Computed values

| Crystal | Symmetry | Theory | Remark | Orientationally averaged effective hole mass (harmonic average) [m₀] |
|---|---|---|---|---|
| tetragonal KCuO | P4/mmm | LDA | doubtful | 1.621 |